DFT results

Within r2SCAN meta-GGA, the (112) surface of Co2NiPt3 in Cmmm is found to have an E_surf of 2.08 J/m².